Computed values

compound, space group, theory, mean atomic volume [Å³ per atom]
BeNi, Pm-3m, PBE, 8.9